DFT results

Compound & System & Method & Remark & Binding energy (positive if bound) relative to interstitial F 3.7 Å into the amorphous Al2O3 (Fermi level at the VBM of amorphous InGaZn4O7) [eV] & Binding energy (positive if bound) relative to interstitial F 3.7 Å into the amorphous Al2O3 (Fermi level at mid-gap of amorphous InGaZn4O7) [eV] & Binding energy (positive if bound) relative to interstitial F 3.7 Å into the amorphous Al2O3 (Fermi level at the CBM of amorphous InGaZn4O7) [eV] \\
\hline
an O vacancy with added F near the interface of amorphous Al2O3 on amorphous InGaZn4O7 & 1.9 Å into the amorphous Al2O3 from interface 1 & HSE06 hybrid DFT & one site in one model; a lower structure may be missing; not checked against measurements & 0.89 & 1.47 & 1.47 \\